[LDA on r2SCAN+rVV10 geometries] free film of brookite (Pbca) TiO2, bare, from bulk and surface energies alone (remark: the same calculation in r2SCAN+rVV10 missed its lab check; probably wrong, as the bulk phases come out in the wrong order; rough under about 2 nm): thickness above which it is more stable than the rutile (P42/mnm) phase (at that phase's density) = 1.9 nm
[HSE06 on r2SCAN geometries] SiGe (F-43m) at 6.25% C occupancy of the Ge site (1.5×10²¹ C atoms per cm³), ordered alloy, periodic array of neutral dopants, at the undoped r2SCAN lattice, no spin-orbit coupling (remark: not checked against measurements): dopant-induced VB edge shift (host-core reference) = -0.029 eV, Bloch character retained by the valence band edge = 92 %, proportion of the VBM wavefunction residing on C = 2.3 %, change in CBM energy due to doping, with the host atom cores as reference = -0.038 eV, unfolded spectral weight of the conduction band minimum = 94 %, CBM weight on C = 1.8 %
[ωB97M-V//PBE0-D3(BJ)] gaseous ReCp(CO)2(py), py: pyridine: multiplicity of the most stable spin state = 1
[HSE06] famatinite-type Cu3AsSe4, r2SCAN structure (remark: its Fermi surface is small, so slight doping could change this greatly): average Fermi velocity = 2.84 ×10⁵ m/s
[r2SCAN ΔSCF on r2SCAN+rVV10 geometries] dried amorphous SiO2, with strained, exposed Si and 1.4 free OH per nm², C atom (in C2H4O; bonded to 3 H and C) of reacted MeCHO (inserted into a surface Si-O bond), coverage 0.69 per nm² (remark: not checked against measurements; one small patch, and a learned potential made the glass; the surface is metastable, as it has a lower form; other products may be lower): core-level C 1s binding-energy shift (relative to C bonded to 3 H and C in gaseous MeCHO) = -1.05 eV, initial-state part of the C 1s shift (relative to C bonded to 3 H and C in gaseous MeCHO) = -0.13 eV, final-state (screening) part of the C 1s shift (relative to C bonded to 3 H and C in gaseous MeCHO) = -0.92 eV
[r2SCAN+rVV10] H-free amorphous silicon oxycarbide with 9 at.% C (Si42C10O64 model), one CO2 molecule, at one cell's lowest site, centred 2.97 Å from the nearest atom of the undisturbed glass, closest contact O to O 2.96 Å (remark: not checked against measurements; the glass is a bond-switching model; for the intact gas, which may also react with the glass): solution energy (relative to the free gas, negative if bound) = -0.45 eV, ΔZPE of dissolution = 0.02 eV
[DD-PBE0 on HSE06 geometries] tetragonal GeO2, pair made of an interstitial hydrogen atom and a vacant germanium site, charge -2, spin 1/2, about Cs symmetry, nucleus: O with 2 Ge at 1.78 Å, 2.79 Å from the atom with the most spin, mean of 2 alike (remark: the sign means little, as η is near 1): ¹⁷O quadrupole coupling constant = -6.75 MHz
[ωB97M-V//ωB97X-D3(BJ)] the gas-phase ion-pair formation e⁻ + tmeda → (CH3)2NCHCH2N(CH3)2⁺ + H⁻ + e⁻, parent molecule: tetramethylethylenediamine (remark: not checked against measurements): thermochemical threshold at 0 K = 8.12 eV
[r²SCAN] amorphous InGaZnO4 generated with a cooling rate of 3 K/ps, Ga atom (bonded to 4 O; 3.73 Å from the defect) at interstitial H (charge -1; as a hydroxyl; nearest metals Ga at 2.4 Å, Ga at 2.5 Å, Zn at 2.5 Å, Ga at 2.8 Å and In at 2.8 Å) (remark: not checked against measurements; a learned potential made the glass; the structure isn't a minimum in HSE06; metals trap two of the electrons, and in HSE06 such forms are almost never as stable as charge +1; includes a lasting rearrangement of the glass; without the cell's charged background, about 0.2 eV higher per unit of positive charge; with the core hole its sign may differ): Ga 1s XPS binding energy shift (initial-state approximation) referenced to the mean of all Ga sites in the defect-free film = -0.52 eV, initial-state gallium 1s core-electron binding energy minus that of the same atom without the defect = 0.04 eV
[PBE0-D3(BJ)] gaseous Pt(vtms)(CO)3, vtms: vinyltrimethylsilane: shortest Pt–C bond distance between the central atom and a ligand = 1.921 Å, longest Pt-C bond length, centre to ligand = 2.342 Å, central Pt atomic charge from intrinsic atomic orbitals = 0.82 e, QTAIM atomic charge q(Pt) at the central atom = 0.30 e
[HSE06 on r2SCAN geometries] indium zinc oxide (amorphous, 1 In per 2 Zn), O atom (bonded to 2 In and 2 Zn; to 2 In and 1 Zn without the defect; 3.69 Å from the defect) at an O vacancy (charge 0; the missing O was bonded to 4 In; nearest metals In at 1.7 Å, In at 1.8 Å, In at 2.5 Å, Zn at 2.9 Å and In at 2.9 Å) (remark: such values missed their lab check; a learned potential made the glass; includes a lasting rearrangement of the glass): ¹⁷O NMR quadrupolar coupling parameter C_Q = 4.49 MHz
[ωB97M-V/SMD//B3LYP-D4 with no outer waters] [RuF(H2O)5]2+ (solvent: water), octahedral, doublet: E_HOMO = -10.021 eV, LUMO energy (may be a diffuse state) = -1.236 eV, implicit solvation energy = -1035.8 kJ mol⁻¹, electric dipole moment with respect to the center of mass = 13.14 D
[PBEsol + Boltzmann transport with a constant mean free path] BaPdSi3 (space group I4mm), r2SCAN structure (remark: not checked against measurements): transverse Lorentz-force magnetoresistance Δρ/ρ (mean over three axes, B × MFP = 100 T nm) = 1.3 %, transverse Lorentz-force magnetoresistance Δρ/ρ (mean over three axes, B × MFP = 1000 T nm) = 37 %, three-axis-averaged longitudinal orbital magnetoresistance at Bλ = 100 T·nm = 0.67 %, three-axis-averaged longitudinal orbital magnetoresistance at Bλ = 1000 T·nm = 15 %
[HSE06 on r2SCAN geometries] Bi-substituted 3C-SiC (F-43m) at a doping level of 1.8×10²¹ atoms/cm³ (3.7% of C lattice positions), periodic array of neutral dopants, at the undoped r2SCAN lattice, no spin-orbit coupling (remark: not checked against measurements; the valence band edge is ill-defined): ΔE on doping of the lowest split VBM level = -0.326 eV, spectral weight carried by the lowest component of the split valence band maximum = 67 %, doping-induced shift of the second-lowest sublevel of the split valence band edge = 1.063 eV, share of the valence-band-edge spectral weight in the second-lowest split level = 27 %
[scalar-relativistic PBE0] an isolated pair of neutral B and Cd atoms, lowest electronic state found, relative to the separate atoms (remark: not checked against measurements): interatomic potential energy U(r) at r = 0.125 Å = 10926.0 eV, interatomic potential energy U(r) at r = 0.15 Å = 7946.7 eV, interatomic potential energy U(r) at r = 0.2 Å = 4703.7 eV, interatomic potential energy U(r) at r = 0.25 Å = 2975.9 eV, interatomic potential energy U(r) at r = 0.3 Å = 1955.8 eV, interatomic potential energy U(r) at r = 0.35 Å = 1335.7 eV
[HSE06] C on Si's site near the interface of nitrided SiO2 on 4H-SiC(11-20), 3.7 Å into the 4H-SiC from interface 2, at a site bonded to 4 C (remark: one site in one model; this method missed its lab check): isotropic hyperfine constant a_iso for C-13 on the atom carrying the most spin, charge state -1 = 130.8 MHz
[PBEsol] wurtzite-type AlN with magnesium substituted on 8.33% and silicon on 8.33% of the cation sites, (0001) film at -2% biaxial strain, one quasi-random Al40Mg4Si4N48 cell, single domain (remark: not checked against measurements): stiffness matrix element C11 = 398 GPa, stiffness matrix element C12 = 160 GPa, stiffness matrix element C13 = 108 GPa, stiffness matrix element C33 = 389 GPa, stiffness matrix element C44 = 98 GPa
[CCSD(T)//ωB97X-D3(BJ)] reaction NiI(NH2)(g) + e⁻ → Ni(NH2)⁺(g) + I⁻(g) + e⁻ (remark: not checked against measurements): thermochemical threshold at 0 K = 7.63 eV
[r2SCAN+rVV10] Si(NMe2)4 adsorbed on bare Cu(111), coverage 1.14 per nm², intact (remark: this method missed its lab check): binding energy to the surface (negative if bound) = -1.03 eV
[r2SCAN+rVV10] tetragonal (P42/nmc) HfO2 with Gd on 6.25% of the cation sites, Si on 3.12% of the cation sites and compensating vacancies on 1.56% of the O sites, stress-free, one quasi-random Hf29Gd2SiO63 cell (remark: this method missed its lab check; the tetragonal cell is distorted, and is tetragonal only on average): energy relative to the polar orthorhombic Pca2_1 phase = -10.0 meV per formula unit
[ωB97M-V//PBE0-D3(BJ)] the gas-phase reaction SiMe2(OMe)2 + HF → SiMeF(OMe)2 + CH4 (remark: not checked against measurements; the barrier from the reactants' complex may be much higher): Δ‡H (one step, 298 K, from separated reactants) = 126.2 kJ mol⁻¹, Gibbs free energy of activation at 298 K and 1 bar (one step, relative to separated reactants) = 172 kJ mol⁻¹, Gibbs free energy of activation at 500 K and 1 bar (one step, relative to separated reactants) = 204 kJ mol⁻¹, Gibbs free energy of activation at 700 K and 1 bar (one step, relative to separated reactants) = 235 kJ mol⁻¹
[rev-vdW-DF2] incoming H atom adsorbed on Rh(111) with 4.0 I per nm² already on the surface, 1.01 nm² cell: net QTAIM charge on the adsorbate = -0.13 e, Δφ on adsorption = 0.01 eV, ω_max of the adsorbate (harmonic) = 1157 1/cm
[optB88-vdW//rev-vdW-DF2] cyclo-CH(SiCl)CHCHCHCH adsorbed on the Ni/Si-terminated NiSi(111) surface (remark: the same calculation in rev-vdW-DF2 missed its lab check): energy of formation from HCl(g), SiH4(g), CH4(g) and H2(g) = 3.33 eV
[r2SCAN+rVV10] wurtzite Ga0.75Sc0.25N with B on 12.5% of the cation sites, stress-free, one quasi-random Ga30Sc12B6N48 cell, uniform polarization reversal through the layered hexagonal structure (remark: not checked against measurements): polarization reversal barrier = 254.0 meV per formula unit, energy of the switched state referenced to the as-built state, dopants staying on the same sites = 1.7 meV per formula unit